Calculated properties

Compound; Space group; Case; Theory; Remark; Result
ferroelectric orthorhombic zirconium oxide; -; vanadium atom occupying a zirconium lattice site, in the growth that favours it most, with chemical potentials relative to the elements of -4.01 eV for V and -7.29 eV for Zr; r2SCAN with HSE06 band edges; not checked against measurements; "formation energy with Fermi level at valence band top (charge +1) -1.37 eV; formation energy with Fermi level at valence band top (charge 0) 0.87 eV; formation energy with Fermi level at valence band top (charge -1) 3.66 eV; formation energy with Fermi level at valence band top (charge -2) 8.04 eV; formation energy with Fermi level in mid gap 0.87 eV"
sapphire (aluminium oxide); -; Ag_i center, in the growth that favours it most, with chemical potentials relative to the elements of 0 eV for Ag; r2SCAN with HSE06 band edges; "a lower state may be missing; the guest may have taken a host atom's site; not checked against measurements"; "formation energy with Fermi level at valence band top (charge +2) 2.44 eV; formation energy with Fermi level at valence band top (charge +1) 5.20 eV; formation energy with Fermi level in mid gap 9.25 eV"
4H-silicon carbide; -; Pb_C center, on the 2b site with 4 Si neighbours at a mean 1.88 Å, in the growth that favours it most, with chemical potentials relative to the elements of 0 eV for Pb and -0.59 eV for C; r2SCAN with HSE06 band edges; "not converged with the cell's size; an unsure finite-size correction; not checked against measurements"; formation energy with Fermi level at valence band top (charge +3) 6.80 eV
2H-molybdenum(IV) sulfide; -; Ta_i center, in the growth that favours it most, with chemical potentials relative to the elements of -0.97 eV for Ta; r2SCAN+rVV10 with HSE06 band edges; "a lower state may be missing; the defect may not keep this charge in a larger cell; an unsure finite-size correction; not checked against measurements"; formation energy with Fermi level at valence band top (charge +4) 3.01 eV
h-boron nitride; P63/mmc; Rh_B center, with the pure elements as reservoirs; HSE06 hybrid DFT; "a hybrid suits this metal reservoir poorly; not checked against measurements"; formation energy with Fermi level at valence band top (charge -3) 21.02 eV
zinc-blende indium(III) phosphide; -; As_In center, in the growth that favours it most, with chemical potentials relative to the elements of -0.02 eV for As and -0.71 eV for In; r2SCAN+rVV10 with HSE06 band edges; not checked against measurements; "formation energy with Fermi level at valence band top (charge +2) 0.36 eV; formation energy with Fermi level at valence band top (charge +1) 0.83 eV; formation energy with Fermi level at valence band top (charge 0) 1.68 eV; formation energy with Fermi level at valence band top (charge -1) 3.53 eV; formation energy with Fermi level in mid gap 1.54 eV"
2H-molybdenum diselenide; -; F_Se center, in the growth that favours it most, with chemical potentials relative to the elements of -3.49 eV for F and -1.13 eV for Se; r2SCAN+rVV10 with HSE06 band edges; not checked against measurements; "formation energy with Fermi level at valence band top (charge +1) 0.81 eV; formation energy with Fermi level at valence band top (charge 0) 1.60 eV; formation energy with Fermi level at valence band top (charge -1) 2.99 eV; formation energy with Fermi level in mid gap 1.51 eV"
macedonite (lead titanium oxide); -; Si_O center, on the 1b site with 1 Ti neighbours at a mean 1.76 Å, in the growth that favours it most, with chemical potentials relative to the elements of -3.77 eV for Si and -2.69 eV for O; r2SCAN with HSE06 band edges; "an unsure finite-size correction; not checked against measurements"; "formation energy with Fermi level at valence band top (charge +6) -5.48 eV; formation energy with Fermi level in mid gap 3.69 eV"
2H-aluminum nitride; -; Ru_Al center, with the pure elements as reservoirs; HSE06 hybrid DFT; "a hybrid suits this metal reservoir poorly; not checked against measurements"; "formation energy with Fermi level at valence band top (charge -2) 14.12 eV; formation energy with Fermi level at valence band top (charge -3) 19.68 eV"
greenockite (cadmium(II) sulfide); -; Mo_i center, in the growth that favours it most, with chemical potentials relative to the elements of 0 eV for Mo; r2SCAN+rVV10 with HSE06 band edges; "a lower state may be missing; not checked against measurements"; "formation energy with Fermi level at valence band top (charge +2) 0.54 eV; formation energy with Fermi level at valence band top (charge +1) 2.38 eV; formation energy with Fermi level at valence band top (charge 0) 4.35 eV"
ZnInGaO4 (indium gallium zinc oxide); R3m; Pb_Zn center, in the growth that favours it most, with chemical potentials relative to the elements of 0 eV for Pb and -0.79 eV for Zn; r2SCAN with HSE06 band edges; not checked against measurements; "formation energy with Fermi level at valence band top (charge +2) -2.58 eV; formation energy with Fermi level at valence band top (charge +1) -0.67 eV; formation energy with Fermi level at valence band top (charge 0) 1.53 eV; formation energy with Fermi level in mid gap 0.45 eV"
rock-salt magnesia; -; vanadium atom occupying a magnesium lattice site, in the growth that favours it most, with chemical potentials relative to the elements of -0.08 eV for V and -1.49 eV for Mg; r2SCAN with HSE06 band edges; not checked against measurements; "formation energy with Fermi level at valence band top (charge +2) -5.69 eV; formation energy with Fermi level at valence band top (charge +1) -3.60 eV; formation energy with Fermi level at valence band top (charge 0) 0.16 eV; formation energy with Fermi level in mid gap -0.33 eV"
α-Ga2O3; R-3c; Cu on Ga's site, in the growth that favours it most, with chemical potentials relative to the elements of -0.47 eV for Cu and -3.53 eV for Ga; r2SCAN with HSE06 band edges; not checked against measurements; "formation energy with Fermi level at valence band top (charge +2) -0.73 eV; formation energy with Fermi level at valence band top (charge +1) -0.06 eV; formation energy with Fermi level at valence band top (charge 0) 0.90 eV; formation energy with Fermi level at valence band top (charge -1) 3.67 eV; formation energy with Fermi level at valence band top (charge -2) 8.15 eV; formation energy with Fermi level in mid gap 0.90 eV"
HfZrO4 (HZO); Cmmm; Si_O center, on the 4g site with 1 Hf + 2 Zr neighbours at a mean 2.10 Å, in the growth that favours it most, with chemical potentials relative to the elements of -0.02 eV for Si and -4.64 eV for O; r2SCAN with HSE06 band edges; "the host itself is unstable; the chemical potentials are unsure; an unsure finite-size correction; not checked against measurements"; formation energy with Fermi level at valence band top (charge +5) -13.38 eV
2H-WSe2; P63/mmc; Sr on W's site, in the growth that favours it most, with chemical potentials relative to the elements of -4.74 eV for Sr and -1.83 eV for W; r2SCAN+rVV10 with HSE06 band edges; "not converged with the cell's size; not checked against measurements"; "formation energy with Fermi level at valence band top (charge -1) 5.90 eV; formation energy with Fermi level in mid gap 5.15 eV"
α-germanium monotelluride; -; Si_Ge center, in the growth that favours it most, with chemical potentials relative to the elements of -0.11 eV for Si and 0 eV for Ge; r2SCAN+rVV10 with HSE06 band edges; not checked against measurements; "formation energy with Fermi level at valence band top (charge 0) 0.68 eV; formation energy with Fermi level in mid gap 0.68 eV"